Relaxed structures from a DFT study of Sc on Al's site at the threading mixed (a+c) dislocation in AlN (P63mc)

They can include metastable forms and reference structures, such as a clean host or a free molecule. Learned potentials proposed many of the starting structures, and made any amorphous part.

The defect in the dipole's cell (Al335N336Sc, charge -1, net moment 1 μB), relaxed in r2SCAN:
672
Lattice="18.421 -18.8895 1.8583 18.7425 18.8895 -2.6399 0 0 9.9566" pbc="T T T"
N 16.722 11.743 -1.466
N 22.899 11.657 -1.541
Al 27.49 7.232 -1.402
N 19.839 11.7 -1.418
Al 25.94 9.852 -1.264
N 21.572 14.377 -1.269
N 15.366 14.492 -1.28
Al 13.503 9.95 -1.161
N 18.497 14.423 -1.221
Al 24.436 7.208 -1.077
Al 26.07 4.577 -1.043
Al 15.112 7.209 -1.002
Al 22.876 9.873 -0.996
Al 24.465 12.52 -1.013
N 20.401 17.101 -0.959
Al 18.259 7.219 -0.885
Al 21.367 7.204 -0.909
Al 16.657 9.926 -0.94
Al 19.788 9.898 -0.887
Al 15.154 12.655 -0.911
N 17.32 17.162 -0.938
Al 27.888 2.023 -0.773
Al 16.834 4.519 -0.8
Al 19.957 4.522 -0.771
Al 23.036 4.521 -0.843
Al 18.305 12.604 -0.781
Al 21.41 12.571 -0.814
Al 31.399 1.261 -0.667
Al 24.842 1.849 -0.68
Al 34.508 1.011 -0.619
Al 18.678 1.822 -0.581
Al 21.765 1.82 -0.608
Al 16.974 15.337 -0.564
Al 20.083 15.287 -0.559
Al 29.593 -0.505 -0.541
Al 26.667 -0.813 -0.41
N 31.877 4.683 -0.284
Al 18.909 18.012 -0.256
Al 9.443 0.453 -0.071
Al 33.416 3.712 -0.08
N 30.467 -4.254 0.04
N 7.096 4.409 -0.015
Al 28.666 -3.484 0.105
Al 6.556 0.777 0.059
Al 3.501 0.868 0.071
Al 13.18 -3.683 0.239
N 28.988 4.634 0.341
N 8.833 7.087 0.295
Al 5.432 3.536 0.391
N 10.4 9.891 0.432
Al 30.384 -6.122 0.51
N 10.378 4.265 0.479
N 27.443 7.246 0.478
N 8.724 -4.671 0.64
Al 8.622 3.433 0.602
N 11.967 7.11 0.647
N 25.901 9.879 0.621
Al 11.77 -6.377 0.715
Al 30.56 3.855 0.748
Al 7.194 6.203 0.698
N 7.176 -7.279 0.797
N 26.055 4.557 0.838
N 24.416 7.21 0.809
N 13.525 9.936 0.756
Al 29.022 6.392 0.898
N 15.129 7.193 0.911
N 22.854 9.888 0.896
N 24.417 12.559 0.874
Al 10.258 -9.025 0.984
Al 10.277 -3.878 1.007
N 32.657 -1.563 0.957
N 13.678 4.41 0.962
N 23.043 4.509 1.049
Al 10.365 6.124 1.038
N 18.27 7.212 1.02
N 21.366 7.203 0.986
Al 27.474 9.002 1.048
N 16.668 9.93 0.969
N 19.782 9.907 1.012
N 15.16 12.67 0.996
Al 32.206 -3.427 1.054
N 27.931 1.948 1.112
N 16.854 4.497 1.108
N 19.972 4.509 1.13
N 18.291 12.623 1.122
N 21.378 12.598 1.082
Al 8.748 -6.419 1.21
N 5.83 -4.579 1.174
N 31.409 1.4 1.23
N 24.861 1.826 1.218
Al 11.937 8.974 1.184
N 29.559 -0.55 1.338
N 34.503 1.045 1.285
N 12.5 1.611 1.328
N 15.604 1.764 1.313
N 18.697 1.804 1.321
N 21.783 1.805 1.293
Al 25.984 6.343 1.313
Al 13.513 11.784 1.348
N 20.031 15.324 1.339
N 16.925 15.366 1.331
Al 27.627 3.739 1.396
Al 13.557 6.262 1.414
Al 24.41 8.983 1.376
N 7.799 -1.972 1.503
N 20.514 -0.905 1.525
N 23.592 -0.897 1.503
N 26.654 -0.836 1.482
Al 12.159 3.442 1.538
Al 22.928 6.307 1.546
Al 15.076 9.028 1.458
Al 22.912 11.652 1.548
N 4.734 -1.837 1.613
N 11.319 -1.334 1.634
N 14.349 -0.995 1.636
N 17.433 -0.916 1.567
Al 34.269 -0.796 1.639
Al 24.614 3.632 1.638
Al 16.713 6.319 1.597
Al 19.838 6.315 1.635
Al 18.219 9.02 1.586
Al 21.332 8.992 1.558
Al 16.688 11.736 1.613
N 18.862 18.054 1.641
N 22.325 -14.389 1.714
N 19.212 -14.335 1.735
Al 7.389 -3.753 1.736
N 19.233 -3.612 1.75
N 22.324 -3.616 1.719
Al 15.32 3.586 1.716
Al 21.547 3.613 1.75
Al 19.829 11.691 1.661
Al 15.242 14.478 1.706
N 25.441 -3.593 1.762
Al 31.319 -0.526 1.77
N 9.415 0.483 1.792
Al 18.449 3.617 1.774
N 33.39 3.788 1.791
Al 18.449 14.399 1.841
Al 21.55 14.357 1.813
N 16.157 -14.264 1.896
N 20.932 -11.687 1.874
N 24.077 -11.741 1.927
N 22.544 -9.023 1.929
N 20.932 -6.317 1.87
N 24.054 -6.325 1.899
N 16.17 -3.633 1.865
N 6.563 0.815 1.948
Al 23.367 0.918 1.928
Al 26.464 0.992 1.864
Al 29.559 1.342 1.901
Al 18.848 -17.972 1.96
N 17.837 -11.643 1.979
N 19.428 -8.992 1.959
N 25.687 -9.037 2.042
N 17.84 -6.308 1.962
Al 4.402 -3.646 1.99
N 28.602 -3.48 1.977
Al 14.126 0.836 2.01
N 3.516 0.896 1.969
Al 17.194 0.9 1.989
Al 20.278 0.908 1.969
Al 33.032 2.005 2.041
N 16.343 -8.979 2.136
N 27.203 -6.278 2.059
N 13.153 -3.76 2.105
Al 17.282 17.123 2.132
Al 20.367 17.075 2.114
Al 20.734 -15.296 2.221
N 14.778 -6.342 2.189
Al 19.012 -1.801 2.204
Al 22.093 -1.799 2.172
Al 25.182 -1.767 2.171
Al 28.272 -1.638 2.172
Al 11.175 0.523 2.178
Al 17.669 -15.251 2.307
N 14.771 -11.606 2.257
Al 15.944 -1.823 2.283
Al 9.486 -1.483 2.335
Al 6.347 -1.02 2.285
Al 3.248 -0.925 2.346
N 5.452 3.568 2.298
Al 22.474 -12.619 2.425
N 30.403 -6.203 2.411
Al 20.803 -4.507 2.369
Al 23.912 -4.5 2.379
Al 12.899 -1.97 2.398
Al 19.375 -12.58 2.457
Al 20.982 -9.903 2.511
Al 24.102 -9.933 2.549
N 13.269 -8.975 2.456
Al 19.403 -7.2 2.523
Al 22.502 -7.213 2.486
Al 17.736 -4.505 2.452
Al 27.061 -4.429 2.506
N 8.635 3.434 2.492
N 30.423 3.724 2.519
Al 17.901 -9.879 2.623
Al 25.64 -7.202 2.581
N 11.718 -6.346 2.594
N 7.217 6.215 2.606
Al 16.32 -12.534 2.651
N 11.728 -11.6 2.678
Al 27.243 -9.956 2.736
Al 16.345 -7.203 2.696
Al 14.718 -4.552 2.657
Al 8.193 1.593 2.652
Al 5.112 1.74 2.661
Al 2.029 1.8 2.669
Al 28.794 -7.141 2.83
N 10.15 -3.665 2.778
Al 31.965 4.612 2.827
N 28.96 6.361 2.779
N 8.835 8.906 2.793
Al 14.842 -9.856 2.888
N 10.208 -8.999 2.865
N 27.427 8.979 2.931
Al 13.298 -7.212 3.017
Al 30.345 -4.349 2.99
N 32.132 -3.454 2.983
Al 7.097 4.371 3.048
N 10.419 6.119 2.961
Al 13.298 -12.485 3.052
N 8.693 -6.365 3.089
Al 11.708 -4.558 3.109
N 11.973 8.953 3.103
N 25.93 6.313 3.199
Al 11.79 -9.859 3.275
N 27.526 3.673 3.26
N 13.587 6.242 3.325
N 24.373 8.967 3.265
N 13.545 11.799 3.259
N 12.144 3.448 3.432
N 22.888 6.284 3.44
Al 8.801 7.077 3.357
N 15.097 9.024 3.368
N 22.899 11.657 3.438
Al 10.266 -7.253 3.458
N 34.221 -0.771 3.526
N 24.548 3.596 3.53
Al 29.098 4.614 3.461
N 16.711 6.304 3.502
N 19.814 6.299 3.536
N 18.22 9.019 3.49
N 21.315 8.985 3.454
Al 10.36 9.883 3.504
N 16.706 11.761 3.522
N 7.289 -3.668 3.601
N 31.291 -0.54 3.642
N 15.3 3.563 3.622
N 21.499 3.584 3.649
Al 10.422 4.297 3.565
Al 27.49 7.231 3.577
N 19.837 11.701 3.56
N 15.386 14.556 3.647
N 18.415 3.591 3.678
Al 11.95 7.129 3.708
Al 25.94 9.852 3.714
N 18.511 14.425 3.745
N 21.577 14.377 3.707
Al 8.841 -4.629 3.757
N 23.313 0.884 3.83
N 26.41 0.958 3.765
N 29.518 1.303 3.788
Al 13.497 9.96 3.818
N 18.859 -17.944 3.861
Al 7.223 -7.262 3.895
N 4.334 -3.6 3.881
N 14.099 0.8 3.905
N 17.158 0.866 3.888
N 20.231 0.876 3.87
N 33.018 2.046 3.918
Al 26.068 4.578 3.935
Al 24.435 7.208 3.901
Al 32.612 -1.694 4.002
Al 13.656 4.457 4.023
Al 15.111 7.213 3.975
Al 16.65 9.936 4.039
Al 22.876 9.873 3.982
Al 24.465 12.52 3.965
N 20.405 17.104 4.016
N 17.33 17.177 4.04
N 20.749 -15.27 4.123
N 18.966 -1.834 4.103
N 22.044 -1.831 4.073
N 25.13 -1.798 4.072
N 28.212 -1.672 4.06
N 11.156 0.552 4.053
Al 23.034 4.522 4.134
Al 18.257 7.222 4.093
Al 21.366 7.205 4.069
Al 19.786 9.9 4.091
Al 15.131 12.704 4.056
N 17.671 -15.222 4.201
N 15.901 -1.863 4.179
N 9.429 -1.38 4.237
N 6.29 -0.966 4.187
N 3.194 -0.878 4.245
Al 27.884 2.021 4.2
Al 16.833 4.521 4.178
Al 19.955 4.523 4.207
Al 18.305 12.609 4.196
Al 21.41 12.572 4.163
N 22.482 -12.599 4.328
Al 5.84 -4.6 4.271
N 17.688 -4.535 4.346
N 20.76 -4.532 4.268
N 23.861 -4.526 4.283
N 12.879 -2.025 4.277
Al 34.479 0.978 4.343
Al 31.387 1.24 4.301
Al 24.835 1.853 4.296
N 19.372 -12.561 4.353
N 20.972 -9.898 4.41
N 19.372 -7.211 4.419
N 22.481 -7.226 4.389
N 26.966 -4.471 4.397
Al 12.502 1.68 4.399
Al 15.588 1.796 4.387
Al 18.676 1.823 4.397
Al 21.76 1.822 4.371
Al 17.025 15.349 4.413
Al 20.095 15.289 4.417
N 16.303 -12.511 4.537
N 17.877 -9.872 4.515
N 24.105 -9.934 4.456
N 25.628 -7.226 4.491
N 14.654 -4.589 4.54
Al 29.561 -0.517 4.451
N 8.143 1.655 4.542
Al 17.371 -17.035 4.588
N 16.299 -7.217 4.585
Al 7.744 -2.046 4.602
Al 17.417 -0.892 4.644
Al 20.493 -0.887 4.603
Al 23.567 -0.876 4.582
Al 26.628 -0.797 4.565
N 1.986 1.843 4.568
N 5.071 1.787 4.56
N 28.775 -7.214 4.74
Al 4.699 -1.869 4.69
Al 11.289 -1.213 4.729
Al 14.336 -0.951 4.712
N 31.878 4.674 4.692
Al 18.923 18.019 4.724
Al 19.246 -14.372 4.817
Al 22.344 -14.419 4.789
N 14.803 -9.86 4.773
N 30.008 -4.476 4.762
Al 19.218 -3.595 4.83
Al 22.295 -3.599 4.797
Al 25.385 -3.569 4.844
N 13.256 -12.495 4.929
N 13.24 -7.238 4.901
Al 20.924 -6.305 4.947
Al 9.442 0.453 4.908
Al 33.415 3.698 4.895
Al 16.213 -14.31 4.988
Al 24.072 -11.752 4.996
Al 20.946 -11.701 4.953
Al 19.44 -8.991 5.041
Al 22.54 -9.02 5.003
Al 17.846 -6.295 5.046
Al 24.034 -6.309 4.97
N 11.623 -4.638 4.977
Al 16.169 -3.607 4.95
Al 28.495 -3.486 4.976
Al 6.553 0.777 5.037
Al 3.495 0.867 5.048
N 7.095 4.409 4.963
Al 17.871 -11.66 5.066
Al 25.669 -9.035 5.109
Al 27.171 -6.253 5.119
N 11.743 -9.88 5.156
Al 16.371 -8.978 5.225
Al 13.179 -3.683 5.217
N 10.208 -7.283 5.337
Al 14.8 -6.323 5.284
N 28.999 4.628 5.321
N 8.832 7.086 5.275
Al 14.827 -11.629 5.352
Al 30.291 -6.166 5.45
Al 5.43 3.535 5.369
N 10.392 9.885 5.421
N 10.378 4.265 5.458
N 27.446 7.243 5.456
Al 13.313 -8.988 5.551
N 8.724 -4.671 5.618
Al 8.622 3.433 5.581
N 11.968 7.111 5.625
N 25.903 9.877 5.599
Al 11.769 -6.377 5.694
Al 30.569 3.832 5.728
Al 7.193 6.203 5.677
N 13.532 9.939 5.735
Al 11.789 -11.629 5.777
N 7.176 -7.279 5.776
N 26.055 4.559 5.815
N 24.417 7.21 5.788
N 32.697 -1.497 5.917
N 13.679 4.411 5.94
Al 29.026 6.387 5.875
N 15.13 7.193 5.888
N 16.667 9.934 5.946
N 22.855 9.887 5.874
N 24.419 12.558 5.852
Al 10.258 -9.026 5.962
Al 10.278 -3.878 5.985
N 23.042 4.511 6.027
Al 10.365 6.125 6.016
N 18.269 7.213 5.997
N 21.366 7.202 5.964
Al 27.476 8.999 6.025
N 19.783 9.906 5.99
N 15.168 12.714 5.97
N 27.929 1.952 6.086
N 16.854 4.497 6.086
N 19.972 4.509 6.108
N 18.301 12.627 6.099
N 21.383 12.597 6.06
Al 8.748 -6.42 6.188
N 5.831 -4.579 6.151
N 34.507 1.073 6.249
N 31.403 1.431 6.196
N 24.856 1.832 6.195
Al 11.941 8.976 6.16
N 29.559 -0.529 6.328
N 12.5 1.611 6.307
N 15.603 1.764 6.291
N 18.696 1.804 6.299
N 21.781 1.806 6.271
Al 25.986 6.343 6.291
Al 13.519 11.793 6.319
N 20.059 15.326 6.316
N 17.011 15.378 6.318
Al 32.518 -3.281 6.362
Al 27.628 3.742 6.37
Al 13.558 6.262 6.392
Al 15.078 9.028 6.436
Al 24.411 8.983 6.354
N 17.326 -16.995 6.483
N 7.799 -1.972 6.481
N 17.431 -0.917 6.545
N 20.511 -0.905 6.504
N 23.583 -0.895 6.482
N 26.626 -0.808 6.457
Al 12.159 3.442 6.517
Al 22.928 6.307 6.524
Al 21.333 8.991 6.537
Al 22.915 11.65 6.526
N 4.735 -1.837 6.59
N 11.319 -1.334 6.612
N 14.348 -0.995 6.614
Al 34.306 -0.751 6.624
Al 24.613 3.636 6.618
Al 16.714 6.319 6.575
Al 19.837 6.316 6.613
Al 18.22 9.02 6.564
Al 16.692 11.74 6.58
Al 19.834 11.688 6.638
N 18.891 18.064 6.621
N 22.323 -14.391 6.693
N 19.207 -14.339 6.712
Al 7.391 -3.753 6.713
N 19.229 -3.613 6.729
N 22.313 -3.616 6.7
Al 31.328 -0.497 6.739
Al 15.32 3.586 6.694
Al 21.546 3.614 6.728
N 20.929 -6.318 6.849
N 16.168 -3.633 6.843
N 25.407 -3.587 6.751
N 28.466 -3.4 6.841
N 9.415 0.484 6.771
Al 26.458 1.008 6.846
Al 18.449 3.617 6.752
N 33.39 3.796 6.769
Al 18.497 14.396 6.833
Al 21.566 14.355 6.793
Al 15.383 14.491 6.786
Al 18.836 -17.979 6.936
N 16.154 -14.271 6.873
N 20.931 -11.689 6.852
N 24.077 -11.741 6.906
N 19.427 -8.993 6.938
N 22.543 -9.024 6.907
N 17.838 -6.308 6.94
N 24.048 -6.324 6.877
N 6.563 0.816 6.926
N 3.517 0.897 6.947
Al 20.276 0.909 6.948
Al 23.364 0.92 6.907
Al 29.559 1.36 6.885
N 17.835 -11.646 6.957
N 25.687 -9.036 7.021
N 27.198 -6.262 7.037
Al 4.405 -3.646 6.967
Al 14.126 0.836 6.988
Al 17.194 0.9 6.967
Al 33.034 2.016 7.024
N 16.342 -8.98 7.115
N 13.153 -3.76 7.084
Al 28.239 -1.607 7.12
Al 17.321 17.137 7.117
Al 20.385 17.075 7.096
Al 20.731 -15.298 7.198
N 14.77 -11.609 7.236
N 14.778 -6.342 7.168
Al 19.01 -1.801 7.183
Al 22.089 -1.799 7.152
Al 25.174 -1.76 7.151
Al 11.175 0.523 7.156
Al 17.663 -15.26 7.282
Al 20.799 -4.508 7.349
Al 15.943 -1.823 7.261
Al 9.487 -1.484 7.314
Al 6.349 -1.019 7.263
Al 3.252 -0.924 7.323
N 5.453 3.57 7.276
Al 19.373 -12.583 7.435
Al 22.473 -12.619 7.404
N 13.269 -8.976 7.435
N 30.389 -6.238 7.383
Al 17.734 -4.506 7.431
Al 23.901 -4.5 7.362
Al 12.898 -1.97 7.376
Al 20.981 -9.905 7.489
Al 24.102 -9.932 7.526
Al 19.401 -7.201 7.502
Al 22.5 -7.215 7.463
Al 27.053 -4.402 7.473
N 8.635 3.436 7.471
N 30.423 3.725 7.503
Al 16.319 -12.539 7.629
Al 17.9 -9.881 7.601
Al 25.641 -7.196 7.553
N 11.719 -6.346 7.572
Al 14.718 -4.553 7.635
Al 8.193 1.594 7.63
Al 5.113 1.742 7.639
Al 2.032 1.804 7.647
N 7.221 6.221 7.586
N 11.73 -11.602 7.656
Al 27.239 -9.957 7.719
Al 16.344 -7.204 7.675
N 10.209 -9 7.843
Al 28.791 -7.142 7.805
Sc 30.382 -4.16 7.767
N 10.151 -3.665 7.755
Al 31.963 4.618 7.805
N 28.96 6.363 7.756
Al 14.842 -9.858 7.866
N 10.42 6.122 7.939
N 27.427 8.979 7.909
Al 13.298 -12.492 8.029
Al 13.299 -7.213 7.995
Al 7.099 4.374 8.027
N 8.694 -6.366 8.066
Al 11.708 -4.559 8.087
N 11.978 8.958 8.077
N 32.452 -3.25 8.201
N 27.526 3.672 8.236
N 25.931 6.312 8.178
N 24.374 8.967 8.243
N 13.572 11.784 8.237
Al 11.791 -9.861 8.253
N 13.587 6.243 8.303
Al 8.806 7.087 8.336
N 15.102 9.018 8.347
Al 10.267 -7.254 8.436
N 12.143 3.449 8.41
Al 29.094 4.616 8.437
N 22.889 6.283 8.419
N 21.316 8.984 8.433
N 34.297 -0.701 8.513
N 24.551 3.594 8.51
Al 10.422 4.299 8.543
N 16.713 6.302 8.48
N 19.816 6.297 8.514
N 18.225 9.013 8.467
Al 10.381 9.912 8.478
N 7.293 -3.668 8.578
N 31.333 -0.503 8.608
N 15.301 3.563 8.601
N 21.501 3.582 8.627
Al 8.844 -4.63 8.735
N 26.423 0.953 8.75
N 18.417 3.59 8.656
Al 11.95 7.131 8.685
N 18.86 -17.938 8.838
N 20.235 0.875 8.849
N 23.32 0.882 8.809
N 29.528 1.316 8.774
Al 7.225 -7.264 8.873
N 4.344 -3.6 8.859
N 14.1 0.8 8.883
N 17.159 0.866 8.867
N 33.031 2.064 8.906
N 28.269 -1.691 9.035
Al 32.716 -1.578 9.025
N 11.157 0.551 9.031
Al 13.655 4.457 9.001
N 20.75 -15.268 9.101
N 18.971 -1.834 9.082
N 22.057 -1.832 9.053
N 25.159 -1.799 9.055
N 17.672 -15.215 9.177
Al 5.846 -4.602 9.249
N 20.774 -4.53 9.248
N 15.903 -1.863 9.157
N 9.431 -1.381 9.215
N 6.295 -0.965 9.165
N 3.205 -0.877 9.223
N 19.373 -12.559 9.33
N 22.484 -12.596 9.306
N 17.693 -4.534 9.324
N 23.903 -4.522 9.268
N 12.88 -2.025 9.255
N 20.974 -9.896 9.389
N 24.11 -9.928 9.434
N 19.376 -7.209 9.397
N 22.49 -7.221 9.367
N 27.111 -4.449 9.403
Al 12.503 1.68 9.377
Al 15.589 1.796 9.366
N 16.304 -12.508 9.515
N 17.878 -9.871 9.493
N 25.648 -7.212 9.468
N 14.656 -4.588 9.519
N 8.145 1.656 9.521
N 1.995 1.847 9.546
N 5.076 1.788 9.538
Al 17.376 -17.024 9.566
N 27.267 -9.964 9.634
N 16.301 -7.216 9.563
Al 7.747 -2.047 9.58
Al 17.42 -0.892 9.623
Al 20.5 -0.888 9.582
Al 23.585 -0.88 9.561
N 28.831 -7.144 9.726
Al 4.707 -1.869 9.669
Al 11.291 -1.213 9.708
Al 14.338 -0.951 9.69
Al 19.247 -14.369 9.795
Al 22.345 -14.417 9.767
N 14.803 -9.859 9.752
Al 19.226 -3.595 9.808
Al 22.317 -3.6 9.775
Al 25.449 -3.568 9.818
N 13.255 -12.492 9.907
Al 20.947 -11.699 9.931
N 13.241 -7.238 9.879
Al 20.929 -6.305 9.926
Al 16.172 -3.607 9.929
Al 16.214 -14.306 9.967
Al 17.872 -11.658 10.044
Al 24.074 -11.748 9.975
Al 19.441 -8.989 10.019
Al 22.543 -9.017 9.982
Al 17.848 -6.295 10.024
Al 24.045 -6.308 9.95
N 11.623 -4.637 9.956
N 11.743 -9.879 10.134
Al 25.674 -9.027 10.089
Al 27.193 -6.252 10.108
Al 16.372 -8.977 10.203
Al 14.827 -11.627 10.329
N 10.208 -7.283 10.315
Al 14.8 -6.322 10.262
Al 13.313 -8.988 10.529
Al 11.788 -11.628 10.755
N 17.345 -16.976 11.464
